* MgSb2 in Cmce: SOGGA (remark: doubtful: it includes the strain energy of another functional's geometry) formation energy per atom -0.1 eV/atom
* MgHf2Ga9 in P4/mmm: EV93 DOS within ~0.4 eV of EF 0.407 states/eV per atom
* Cu2PdPt8 in C2/m, (001) face, thickness t = 11.8 Å: vdW-DF-cx DOS within ~0.2 eV of EF 1.339 states/eV per atom
* Ca2N3P in Cmce, (001) face, thickness t = 5.6 Å: DFT (LDA) E_vac − E_VBM 4.4 eV
* Al2As2In2PSb in Cmm2: HSE12 volume 26 A^3/atom
* BrFOSn2 in Cmme: DFT-PBEsol calculated band-gap energy 1.4 eV
* Al6Ir5 in Immm, (001) face, thickness t = 6.3 Å: r²SCAN+rVV10 calculated band-gap energy 0.0 eV
* AuHfPd2 in P4/mmm, (110) face, thickness t = 7.3 Å: r²SCAN+SOC workfunction 4.6 eV